an isolated pair of neutral Si and Br atoms, lowest electronic state found, relative to the separate atoms by scalar-relativistic PBE0 (remark: not checked against measurements) => interaction energy (0.2 Å apart) 9266.6 eV, interaction energy (0.25 Å apart) 5772.3 eV, interaction energy (0.3 Å apart) 3748.9 eV, interaction energy (0.35 Å apart) 2548.1 eV, interaction energy (0.4 Å apart) 1809.6 eV, interaction energy (0.45 Å apart) 1334.5 eV
PH3 adsorbed on bare rutile-phase SnO2(110), coverage 0.78 per nm², intact by rev-vdW-DF2//r2SCAN+rVV10 (remark: not checked against measurements; electrons probably enter the slab's conduction band, so it's sensitive to the cell and method; a lower structure may have been missed; depends on the slab's thickness) => adsorption energy (negative if bound) -1.46 eV
[Ru(NO3)(OH)(H2O)4]+ in water, octahedral, doublet, ligand bound by 1 O; ligand, in any protonation state: nitrate by B3LYP-D4/C-PCM with no outer waters (remark: a structure keeps a stray imaginary mode) => bond length from Ru to the ligand's O 2.108 Å, bond length from Ru to hydroxide 1.917 Å, shortest bond length from Ru to water 2.062 Å, longest bond length from Ru to water 2.109 Å
amorphous SiBCN with 8% H (modelled as Si28B24N54C8H10), reaction B-C + NH3 → B-NH2 + H-C of one molecule with one B-C bond, at one 1.62 Å bond picked as typical, with the attacked B bonded to 2 N and 1 C, and the leaving C to 3 B and 1 Si at angles of 104°, 113° and 133° to the bond, in the product by r2SCAN+rVV10 (remark: the glass is a bond-switching model) => distance from the attacked B to the leaving C 2.76 Å, distance from the attacked B to the molecule's N 1.43 Å, distance from the molecule's N to the transferred H 3.13 Å, distance from the leaving C to the transferred H 1.09 Å